When a surface Mo atom (bonded to 10 Mo, and to C of the adsorbate; level with the adsorbate-free surface's top heavy atom; one of 6 alike) beside reacted InMe3 (split into CH3In (on Mo) and 2 × CH3 (on Mo)) on bare Mo(110) (coverage 0.89 per nm²) is calculated with r2SCAN+rVV10 (remark: other products may be lower), the d<sub>min</sub>(Mo–Mo) is 2.66 Å, the largest bonded Mo–Mo distance is 3.18 Å and the molybdenum–carbon bond distance to the adsorbate is 2.43 Å.